Crystal; Case; Method; Remark; Shortest bond from adsorbate Si to surface Mo [Å]; Shortest bond from adsorbate H to surface Mo [Å]; Largest change in Si-Si bond length on adsorption [Å]; Largest change in Si-H bond length on adsorption [Å]
Si2H6 adsorbate on the clean (110) surface of molybdenum; coverage 0.89 per nm², intact; r2SCAN+rVV10; "partly dissociated, with a bond stretched by over 18%; at best metastable, as a reacted form is lower in r2SCAN+rVV10"; 2.48; 1.83; 0.549; 0.260